Q: What does TASK give for a free-standing 2D crystal of VSe2H?
A: The CBM depth below vacuum is 4.06 eV.